## Cd3HgS4 in P3m1, trigonal, neutral antisite Hg on the Cd sublattice (site 3 of 3), vs. pure elements, 32 atoms/cell
PBE+D3 results
remark: doubtful: it includes the strain energy of another functional's geometry
formation energy E_f: 0.57 eV

## In3GaN4 in Pm, neutral In-on-Ga antisite, 32-atom cell, from the pure elements
MACE-MPA-0 (machine-learned potential) results
formation energy E_f: 0.89 eV

## KSScTe in R3m, rhombohedral, neutral K vacancy, vs. pure elements, 28 atoms/cell
PET-OMat-S (machine-learned potential) results
formation energy E_f: 1.66 eV

## CaAl2Si2 in P-3m1, neutral Al-on-Ca antisite, under +1% of biaxial strain in the (0001) plane, 30-atom cell, from the pure elements
MS2 results
remark: doubtful: it includes the strain energy of another functional's geometry
formation energy E_f: 3.24 eV

## half-Heusler BiNiY in F-43m, cubic, neutral antisite Ni on the Y sublattice, vs. pure elements, 24 atoms/cell
DFT-PBEsol results
formation energy E_f: 4.35 eV

## PtSiTi in Pnma, orthorhombic, neutral Si vacancy, vs. pure elements, 24 atoms/cell
r²SCAN+SOC results
remark: doubtful: it includes the strain energy of another functional's geometry
formation energy E_f: 2.82 eV

## γ-Ir2Zn11, neutral Ir vacancy, 26-atom supercell, Ir-rich conditions
PET-OMat-S (machine-learned potential) results
formation energy E_f: 1.73 eV

## Mg3La3TlGa2 in P3, neutral Ga vacancy (next to 3 La and 6 Mg), 27-atom cell, from the pure elements
DFT-PBE results
formation energy E_f: 2.09 eV

## Si7Sn in Cmm2, orthorhombic, neutral Cu interstitial defect, 24-atom supercell, Sn-rich conditions
DFT (LDA) results
remark: doubtful: it includes the strain energy of another functional's geometry
formation energy E_f: 1.30 eV

## TaMoN in P4/nmm, neutral N vacancy, 24-atom cell, from the pure elements
DFT-PBE results
formation energy E_f: 2.80 eV

## m-gallium monotelluride, neutral Ga vacancy (site 1 of 3), 36-atom supercell, Ga-rich conditions
DFT-r2SCAN results
remark: doubtful: it includes the strain energy of another functional's geometry
formation energy E_f: 1.84 eV

## In3N4Sc in Pm-3m, cubic, neutral N vacancy (next to 4 In and 2 Sc), vs. pure elements, 32 atoms/cell
PET-OMAD-S (machine-learned potential) results
formation energy E_f: 1.46 eV

## Cd3S4Zn in P-43m, cubic, neutral S vacancy, vs. pure elements, 32 atoms/cell
DFT-PBEsol results
formation energy E_f: 2.49 eV

## Ba2AlTaO6 in Fm-3m, neutral Ba vacancy, 40-atom cell, from the pure elements
DFT-PBE results
remark: doubtful: it includes the strain energy of another functional's geometry
formation energy E_f: 7.87 eV

## In5Ta6 in P63/mmc, hexagonal, neutral In vacancy (next to 9 Ta), 44-atom supercell, Ta-rich conditions
DFT-PBE results
formation energy E_f: 3.66 eV

## β-pearl ash, neutral Cu interstitial defect, vs. pure elements, 36 atoms/cell
r²SCAN+D4 results
remark: doubtful: it includes the strain energy of another functional's geometry
formation energy E_f: 4.21 eV

## N2NbZr in P-6m2, hexagonal, neutral Nb vacancy, vs. pure elements, 36 atoms/cell
DFT-PBE results
formation energy E_f: 3.14 eV

## C4Hf3Zr in Pmmm, orthorhombic, neutral C vacancy (site 1 of 3), vs. pure elements, 32 atoms/cell
DFT-r2SCAN results
formation energy E_f: 1.58 eV

## Ge3Si4Sn in Pmm2, orthorhombic, neutral Ge vacancy (next to 2 Ge and 2 Sn), vs. pure elements, 32 atoms/cell
PET-MAD-S 1.6 (machine-learned potential) results
formation energy E_f: 1.83 eV

## C6MoSi2Ti3 in C2, monoclinic, neutral C vacancy (site 1 of 3), vs. pure elements, 36 atoms/cell
DFT (LDA) results
remark: doubtful: it includes the strain energy of another functional's geometry
formation energy E_f: 1.30 eV

## Fe5Mn3 in Im-3m, cubic, neutral Fe vacancy (next to 8 Fe), 32-atom supercell, Fe-rich conditions
MACE-MPA-0 (machine-learned potential) results
formation energy E_f: 1.91 eV

## CdS2Se2Zn3 in Cmm2, orthorhombic, neutral S vacancy, vs. pure elements, 32 atoms/cell
MACE-MPA-0 (machine-learned potential) results
formation energy E_f: 3.12 eV

## MoSe4W in P-6m2, hexagonal, neutral Mo vacancy, vs. pure elements, 24 atoms/cell
PBE+D3(BJ) results
formation energy E_f: 5.28 eV

## Heusler Au2InLu, neutral Lu vacancy, vs. pure elements, 32 atoms/cell
DFT-PBEsol results
formation energy E_f: 2.97 eV

## GaAlN2 in P3m1, neutral Ga interstitial, 36-atom cell, from the pure elements
AM05 results
remark: doubtful: it includes the strain energy of another functional's geometry
formation energy E_f: 8.51 eV

## epsilon-indium(II) selenide, neutral Se vacancy (site 1 of 2), 32-atom supercell, Se-rich conditions
vdW-DF-C09 results
remark: doubtful: it includes the strain energy of another functional's geometry
formation energy E_f: 2.36 eV

## 2H-copper(I) aluminate in P63/mmc, hexagonal, neutral Al vacancy, vs. pure elements, 32 atoms/cell
MACE-MPA-0 (machine-learned potential) results
formation energy E_f: 9.00 eV

## BrHg2P in R3m, rhombohedral, neutral antisite Br on the P sublattice, vs. pure elements, 28 atoms/cell
DFT-PBE results
formation energy E_f: -1.78 eV

## alpha-anhydrous magnesium chloride, neutral interstitial Mg, in-plane strain: +2% biaxial, plane: (0001), cell size: 36 atoms, μ_Cl at the Cl-rich limit
PBE+D3(BJ) results
formation energy E_f: 8.86 eV

## CoNi2RuSi8 in P4/mmm, tetragonal, neutral Ni vacancy, vs. pure elements, 24 atoms/cell
DFT-r2SCAN results
remark: doubtful: it includes the strain energy of another functional's geometry
formation energy E_f: 2.47 eV

## chalcopyrite CuGaTe2 in I-42d, neutral Te-on-Cu antisite, 32-atom cell, from the pure elements
RPBE results
remark: doubtful: it includes the strain energy of another functional's geometry
formation energy E_f: 2.47 eV

## MnO (manganous oxide) in R-3m, rhombohedral, neutral Mn vacancy, 28-atom supercell, Mn-rich conditions
DFT (LDA) results
remark: doubtful: it includes the strain energy of another functional's geometry
formation energy E_f: 0.30 eV